Calculated properties

1. Fe6PtAu in P4/mmm: PET-OMat-S (machine-learned potential) mean atomic volume 13 Å^3/atom